Crystal, Space group, measured, Method, Result
In2Ir, Fddd, -, DFT-PBE, volume 20.5 Å³ per atom
ilmenite-type CoO3Ti, -, "density 5 g/cm³ (rhombohedral, 298 K)", r²SCAN+rVV10, ρ 5.09 g/cm³; E_compound − E_competing phases 6 meV atom⁻¹; E_coh per atom 6.21 eV/atom